First-principles data

bare Ta(110), surface Ta atom (bonded to 10 Ta, and to Ta of the adsorbate; 0.3 Å below the adsorbate-free surface's top heavy atom) beside the adsorbed product of the step TaCl5 → TaCl4* + Cl*, coverage 0.81 per nm²
functional: r²SCAN ΔSCF on r²SCAN+rVV10 geometries
remark: its lab check passed, but had no case like this; the product may have lower forms
Ta 4f7/2 binding energy (referenced to the Fermi level, calibrated to one measured line): 21.35 eV
EB(Ta 4f7/2) − EB(substrate Ta 4f7/2): -0.21 eV
Ta 4f7/2 BE shift from the substrate line (initial-state part only): -0.30 eV
screening component of the substrate-referenced tantalum 4f7/2 binding-energy shift: 0.09 eV